PBEsol predicts that trigonal lanthanum manganese bismuth oxide LaMnBiO₆ (No. 149) (remark: not the ground state) has an E_form of -1.95 eV atom⁻¹.
LDA predicts that Mg6Ir2Rh (P-3m1) has an E_form of -0.34 eV atom⁻¹.
r2SCAN gives BaAl2As2 (R-3m) an E_form of -0.80 eV atom⁻¹.
AM05 gives trigonal titanium hafnium nitride Ti₅HfN₆ (No. 164) (remark: doubtful: it includes the strain energy of another functional's geometry) an E_form of -2.04 eV atom⁻¹.
TM predicts that trigonal zirconium tin platinum sulfide Zr₂SnPtS₈ (No. 156) (remark: doubtful: it includes the strain energy of another functional's geometry) has an E_form of -1.07 eV atom⁻¹.
TM gives monoclinic lithium chromium indium oxide Li₂CrInO₄ (No. 12) (remark: doubtful: it includes the strain energy of another functional's geometry) an E_form of -1.95 eV atom⁻¹.
PET-OMat-S (machine-learned potential) predicts that tetragonal Ga₄PAs₂Sb (No. 121) has an E_form of -0.29 eV atom⁻¹.
PBEsol gives Mg4RhZn (P4/mmm) an E_form of -0.20 eV atom⁻¹.
PET-OMat-S (machine-learned potential) gives monoclinic ordered Zr₀.₅Ti₁.₅C (No. 6) an E_form of -0.64 eV atom⁻¹.
r2SCAN+rVV10 predicts that triclinic Y₂Cl₂I₃Br (No. 1) (remark: doubtful: it includes the strain energy of another functional's geometry) has an E_form of -2.23 eV atom⁻¹.
vdW-DF-C09 gives rhombohedral gold rhodium selenide AuRhSe₂ (No. 166) an E_form of -0.10 eV atom⁻¹.
PBEsol predicts that orthorhombic Al₄P₂AsSb (No. 25) has an E_form of -0.38 eV atom⁻¹.